Calculated properties

gas-phase dissociation IrMe(CO)2 → IrMe(CO) + CO; B2GP-PLYP-D3(BJ)//ωB97X-D3(BJ) (remark: not checked against measurements); bond dissociation energy at 0 K: 2.06 eV
gas-phase dissociation AlH2(NHMe) → AlH2 + NHMe; ωB97M-V//ωB97X-D3(BJ) (remark: not checked against measurements); bond dissociation energy at 0 K: 4.39 eV
gas-phase dissociation Rh(C5Me5) → Rh + C5Me5; r²SCAN-D4//ωB97X-D3(BJ) (remark: not checked against measurements; a ground state's spin is unsure; an atom's spin-orbit lowering may be too small); bond dissociation energy at 0 K: 2.90 eV
the gas-phase dissociation SiH(NCO) → SiH + NCO; r²SCAN-D4//ωB97X-D3(BJ) (remark: not checked against measurements); bond dissociation energy at 0 K: 4.60 eV
loss of one Al atom from Al(OH2) to give H2O in the gas phase; B2GP-PLYP-D3(BJ)//ωB97X-D3(BJ) (remark: not checked against measurements; a structure keeps a stray imaginary mode; the neutral has a lower form); bond dissociation energy at 0 K: 0.30 eV
gas-phase dissociation MeCpH → C6H7 (SMILES [CH2]C1=CC=CC1) + H, parent molecule: 1-methylcyclopentadiene; r²SCAN-D4//ωB97X-D3(BJ) (remark: not checked against measurements); bond dissociation energy at 0 K: 3.17 eV
gas-phase dissociation GeH3(tBu) → GeH3 + tBu; CCSD(T)//ωB97X-D3(BJ) (remark: not checked against measurements); bond dissociation energy at 0 K: 3.04 eV
reaction Ru(CO)(PH3)(g) → Ru(CO)(g) + PH3(g); ωB97M-V//ωB97X-D3(BJ) (remark: not checked against measurements; a ground state's spin is unsure); bond dissociation energy at 0 K: 1.22 eV
gas-phase dissociation FeCpH(CO) → FeCp(CO) + H; ωB97M-V//ωB97X-D3(BJ) (remark: not checked against measurements); bond dissociation energy at 0 K: 2.29 eV
the gas-phase dissociation Ru(CO)(N2) → Ru(CO) + N2; PBE0-D3(BJ)//ωB97X-D3(BJ) (remark: not checked against measurements); bond dissociation energy at 0 K: 0.96 eV
cleavage of the HfCl3–Br bond in gas-phase HfCl3Br; PBE0-D3(BJ)//ωB97X-D3(BJ) (remark: not checked against measurements); bond dissociation energy at 0 K: 4.51 eV
gas-phase dissociation SiH3(NsBu2) → SiH2(NsBu2) + H; PBE0-D3(BJ)//ωB97X-D3(BJ) (remark: not checked against measurements); bond dissociation energy at 0 K: 3.55 eV
the gas-phase dissociation InH(OH2) → In(OH2) + H; PBE0-D3(BJ)//ωB97X-D3(BJ) (remark: not checked against measurements); bond dissociation energy at 0 K: 2.51 eV
gas-phase dissociation GeMe2(NH2) → GeMe2 + NH2; ωB97M-V//ωB97X-D3(BJ) (remark: not checked against measurements; a structure keeps a stray imaginary mode); bond dissociation energy at 0 K: 2.47 eV
the gas-phase dissociation SiF2I → SiFI + F; CCSD(T)//ωB97X-D3(BJ) (remark: not checked against measurements); bond dissociation energy at 0 K: 4.66 eV
cleavage of the HfI3–I bond in gas-phase HfI4; B2GP-PLYP-D3(BJ)//ωB97X-D3(BJ) (remark: not checked against measurements); bond dissociation energy at 0 K: 3.90 eV